undercoordinated Si atom with three C neighbours near the interface of 4H-SiC/SiO2 on the polar faces of the 4H-SiC, 0.8 Å into the 4H-SiC from interface 1, the Si face, (0001), of 4H-SiC against SiO2, total charge 0, reaction: Si-H + HF → Si-F + H2
functional: r2SCAN
remark: one path at one site in one model; only H's modes are counted; not checked against measurements
ZPE correction to the forward barrier (H): -0.147 eV
zero-point correction to the forward migration or reaction barrier for ²H: -0.104 eV
zero-point correction to the reverse barrier with hydrogen: 0.036 eV
ΔZPE of the reverse barrier with deuterium: 0.025 eV
ZPE correction to the reaction energy (H): -0.182 eV
ZPE(final state) − ZPE(initial state), D isotope: -0.129 eV